When the ligand transfer O* + SO2Cl2 → O-SO2Cl* + Cl*, which hands Cl to a top W atom (originally bonded to 5 O) on bare monoclinic WO3(001) (1.08 nm² cell) is calculated with r²SCAN+rVV10, the product-state length of the new Cl-W bond is 2.39 Å and the product-state length of the new S-O bond is 1.53 Å.